1. La4MnFeCo2Si4 (I-42m): r²SCAN (remark: doubtful: it includes the strain energy of another functional's geometry) enthalpy of mixing ΔH$_{mix}$ from the P$\bar{4}$m2 end members La$_2$MnCoSi$_2$ and La$_2$FeCoSi$_2$ -0.597 meV per atom